DFT results

[r²SCAN] Pt₆AlSn [P4/mmm]: formation energy = -0.56 eV/atom
[r²SCAN+rVV10] arsenopyrite-type RuSbTe: formation energy = -0.37 eV/atom